First-principles data

* 4H-silicon carbide (space group P6_3mc), platinum in an interstitial position (Pt_i), 4H polytype, charge -1, spin 1/2, about C1 symmetry, nucleus: Si with 4 C at 1.84 to 1.89 Å, 2.98 Å from the atom with the most spin: PBEsol on HSE06 geometries atomic spin population (Voronoi partitioning) 0.015 electrons